Computed values

an adlayer of MoCp on Mo(321) (slab cell with a surface area of 1.67 nm²) was studied in optB88-vdW//rev-vdW-DF2 (remark: not checked against measurements; at best metastable in rev-vdW-DF2), where its mean formation energy per adsorbate at 3.0 per nm², against Mo(s), CH4(g) and H2(g) equals 3.87 eV.
acetone adsorbed on amorphous SiO2 with 4.1 OH per nm² (0.69 intact molecules per nm²) was studied in r2SCAN+rVV10 (remark: one small patch, and a learned potential made the glass; the surface is metastable, as it has a lower form; at best metastable, as a reacted form is lower in r2SCAN+rVV10), where its shortest donor-H-to-acceptor distance in O-H···O hydrogen bonds from the surface equals 1.71 Å, its largest-magnitude change in C-O bond length on adsorption (signed) equals 0.021 Å and its maximum change in C–C bond length upon adsorption equals -0.018 Å.
Within r2SCAN ΔSCF, the nearest metal to an H on metal at interstitial H (charge -1) in amorphous ternary oxide containing indium and gallium in a mole ratio of 3 to 1 (remark: not checked against measurements; a learned potential made the glass; without the cell's charged background, about 0.2 eV higher per unit of positive charge; some sites aren't minima in HSE06; some sites include a lasting rearrangement of the glass; most sites probably have a lower form) is found to have an In 3d XPS binding-energy shift from the element's average in the defect-free film (mean over 13 In-occupied sites) of -0.28 eV, a lowest In 3d binding energy shift among 13 In sites with respect to the In average in the defect-free film of -0.56 eV, a highest In 3d core-level shift among 13 In sites, relative to the mean In 3d binding energy of the defect-free film of 0.12 eV, a relative In 3d binding energy (In mean in the defect-free film set to zero), mean across the 4 sites with 4 O + 1 H coordination of -0.02 eV and a relative In 3d binding energy (In mean in the defect-free film set to zero), mean across the 8 sites with 5 O + 1 H coordination of -0.41 eV.
Within DFT-PBEsol, amorphous Ru80O20 (melt-quenched) (remark: a learned potential made the glass) is found to have a smallest distance between two oxygen atoms of 2.39 Å, a minimum O–Ru interatomic distance of 1.88 Å and a smallest distance between two ruthenium atoms of 2.37 Å.
Within r2SCAN+rVV10, Ti(NEtMe)4 adsorbed on bare C54-TiSi2(001) (0.64 intact molecules per nm²) (remark: partly dissociated, with a bond stretched by over 18%; the thin slab distorts; the surface is metastable, as it has a lower form; at best metastable, as a reacted form is lower in r2SCAN+rVV10; a bond of the surface opens) is found to have a slab deformation energy of 0.82 eV, an adsorbate strain energy (distortion/interaction analysis) of 3.50 eV, an adsorbate-slab interaction energy, excluding deformation energies of -6.46 eV and an E_ads,nl (nonlocal dispersion part of the adsorption energy) of -1.22 eV.
Within DFT-r2SCAN, Sn(i) in 3C-SiC (ground-state configuration along the migration path) (remark: a rival form or path lies close; not checked against measurements) is found to have a relaxation volume in charge state +4 with the Fermi level at the valence band maximum of 20.0 Å³ and a relaxation volume in charge state +4 with the Fermi level at the conduction band minimum of 18.2 Å³.
Within rev-vdW-DF2 on r2SCAN+rVV10 geometries, the reaction Si-CH3 + H2S → Si-SH + CH4 of one molecule with one Si-CH3 bond in organosilicate glass (SiCOH) with CH3/Si = 2/3 (Si27C18O45H54 model) (attack on Si bonded to 3 O and 1 C, cleaving one 1.84 Å bond to C that carries 3 H and 1 Si, at 110°, 111° and 111° to that bond, site chosen for low product energy) (remark: not checked against measurements; the glass is a bond-switching model) is found to have a pre-reaction complex (PRC) formation energy from the free gas molecule and the empty glass host of -0.33 eV.
Within r2SCAN+rVV10 with HSE06 band edges, Sn on Ge's site in cristobalite-like GeSe2 (I-42d) (with the pure elements as reservoirs) (remark: not checked against measurements) is found to have a defect formation energy at mid-gap of -0.17 eV and a most stable charge state with the Fermi level at midgap of 0.00 e.
Within ωB97M-V/SMD//B3LYP-D4 with no outer waters, the [MoCl(OH)2(H2O)3] species in an aqueous medium (spin-3/2 octahedral complex) is found to have an ε_HOMO of -7.550 eV, an E_LUMO (possibly a diffuse state) of 0.486 eV, a ΔE_solv (continuum model) of -269.9 kJ mol⁻¹ and a dipole moment of 20.46 D.
Within PBEsol on HSE06 geometries, V(Si) in tetragonal ZrSiO4 (I4_1/amd, no. 141) (spin-1/2 center with charge -3, near-Cs symmetry) (remark: this charge is never the stable one) is found to have a spin population summed over all O atoms of 1.00 electrons, a spin population summed over all Si atoms of 0.01 electrons and a spin population summed over all Zr atoms of -0.01 electrons.
gaseous SiCpMe (name: (cyclopentadienyl)(methyl)silicon) was studied in r2SCAN-D4//ωB97X-D3(BJ) (remark: not checked against measurements), where its ionisation energy (vertical) equals 7.70 eV, its adiabatic IP equals 6.92 eV, its EA_ad (rearranged anion structure) equals 0.47 eV and its E(neutral) − E(anion) at the rearranged anion geometry equals 1.11 eV.
The reaction Ru(acac)3 → Ru(acac)2* + acac* (Ru(acac)3 = tris(acetylacetonato)ruthenium) on amorphous TiO2 with 4.1 OH/nm² (in-plane cell area 1.46 nm²) was studied in HSE06-D3(BJ)//r2SCAN+rVV10 (remark: r2SCAN+rVV10 missed its lab check on barriers; a lower, reacted state exists; one patch of a glass that a learned potential made), where its ETS − EIS, with the adsorbed state as initial state (IS) equals 1.53 eV.
Within r2SCAN+rVV10 with PBEsol's Born charges and ε∞, Al-doped rutile TiO2 with 2 Al replacing Ti and 1 O vacancy per 8 formula units (lowest arrangement found, (101) film at 0% biaxial strain, space group Cm, the ideal rutile cell's axes, single domain at 0 K and fixed strain) (remark: this method missed its lab check; undoped rutile TiO2 comes out much too soft) is found to have a secant permittivity along the film normal between ±1 MV/cm of 58.1, a change in out-of-plane polarization from 0 to 1 MV/cm, for the stiffer sign of the field of 4.95 μC/cm2 and an out-of-plane Wst at 1 MV/cm (stiffer field polarity) of 2.42 J/cm³.
H2 adsorbed on a full inhibitor layer of aniline (bound by aniline + OH* → C6H6N* + H2O; 2.3 per nm²) on m-ZrO2(-111) hydroxylated with 4.5 bridging OH nm⁻² (in-plane cell area 1.33 nm²) was studied in HSE06-D3(BJ)//r2SCAN+rVV10 (remark: r2SCAN+rVV10 missed its lab check on layers' densities and losses), where its molecular adsorption energy, E(surface + molecule) − E(surface) − E(molecule) equals -0.11 eV.
Within HSE06 on r2SCAN geometries, an O atom (bonded to 1 In and 3 Zn; 3.70 Å from the defect) at interstitial H (charge +1; as a hydroxyl; nearest metals Ga at 2.3 Å, Zn at 2.6 Å, Zn at 2.9 Å, Zn at 3.6 Å and Zn at 3.6 Å) in a-InGaZnO4 at a low density of 5.53 g/cm³ (remark: such values missed their lab check; a learned potential made the glass; includes a lasting rearrangement of the glass) is found to have a NQCC C_Q for ¹⁷O of 1.72 MHz.
Within harmonic transition-state theory on optB88-vdW//rev-vdW-DF2, the elementary step NHN* → NH* + N* over the TiN(100) facet terminated by both nitrogen and titanium (remark: the same calculation in rev-vdW-DF2 missed its lab check on barriers; a much lower path may exist) is found to have a log10(kf/s⁻¹) at 200 °C of -6.6, a log10(kf/s⁻¹) at 300 °C of -3.2, a log10(kf/s⁻¹) at 400 °C of -0.7 and a log10 of the reverse rate constant in s⁻¹ at 300 °C, per site at unit coverages of 0.9.
TiCl4 on clean GaN(10-10) (1.01 intact molecules per nm²) was studied in r2SCAN+rVV10 (remark: partly dissociated, with a bond stretched by over 18%), where its Q_Bader(adsorbate), net equals -0.44 e and its E_vac(after adsorption) − E_vac(before adsorption) equals 0.52 eV.
Within HISS, the (V(N)–Ge(Si)) defect complex in beta-Si3N4 (P6_3/m, no. 176) (N site type: 3 × Si at mean 1.73 Å, spin polarization 1 μB at q = 0 and 0 μB at q = -1, metastable minimum used for q = -1) (remark: such values missed their lab check) is found to have a Franck–Condon shift dFC in charge state 0, from the geometry of charge state -1 of 1.22 eV, a Huang–Rhys factor in charge state 0, starting from the geometry of charge state -1 of 32, a ħΩ (charge 0, 0/-1 configuration coordinate) of 33 meV, a Franck–Condon shift dFC in charge state -1, from the geometry of charge state 0 of 1.23 eV, a Huang–Rhys factor in charge state -1, starting from the geometry of charge state 0 of 31 and a ħΩ (charge -1, 0/-1 configuration coordinate) of 35 meV.
the reaction Rh(Cp)* → Rh* + (Cp)* on Rh(111) was studied in r2SCAN+rVV10//rev-vdW-DF2 (remark: this method puts whole depositions too far uphill; the slab's lower magnetic state isn't used), where its surface reaction energy ΔE, each adsorbate in its own cell equals 0.01 eV.
Within optB88-vdW//rev-vdW-DF2, Zn(iPr-amd)(C2H5) adsorbed on Cu(111) (iPr-amd: N,N'-diisopropylacetamidinate) (remark: the same calculation in rev-vdW-DF2 missed its lab check; some starts fell apart, so it may be short-lived) is found to have a binding energy to the surface (negative if bound) of -1.68 eV and an E_form using solid Zn and CH4, NH3 and H2 gases as references of 6.92 eV.
An ordered monolayer of the carboxylic acid C13H23F3O2 (R-COOH → RCOO* + ½ H2, R = 12,12,12-trifluorododecyl) on pristine (0001) facet of Ru (areal density 3.17 nm⁻², 1-molecule supercell) was studied in rev-vdW-DF2 (remark: this kind of calculation missed its lab check), where its monolayer thickness (top atom of the uncoated surface to top atom of the molecules, excluding H) equals 12.9 Å.
P42/nmc Hf0.5Zr0.5O2 containing 3.12 cation% Al, 3.12 cation% Ga and compensating vacancies on 1.56% of O sites (no applied stress, one SQS realization with cell contents Hf15Zr15AlGaO63) was studied in DFT-HSE06 (remark: the same calculation in r2SCAN+rVV10 missed its lab check; the tetragonal cell is distorted, and is tetragonal only on average; the cell is held, and may deform if free; linear only in small fields), where its tr(ε^S)/3 (static, relative) equals 40.8, its lowest eigenvalue of the clamped static dielectric tensor equals 19.2, its middle principal static relative permittivity at fixed strain equals 45.4 and its highest principal component of the static clamped-strain permittivity equals 57.9.
Te(OH)(g) dissociating to Te(g) and OH(g) was studied in r2SCAN-D4//ωB97X-D3(BJ) (remark: not checked against measurements), where its dissociation energy at 0 K equals 2.61 eV.
Within DFT (LDA), magnesium-doped anatase TiO2 (16 f.u. cell, 1 Ti → Mg, 1 additional Mg inserted interstitially) (lowest-energy ordering found, stress-free Pmm2 structure) (remark: not checked against measurements) is found to have a computed bandgap of 1.95 eV.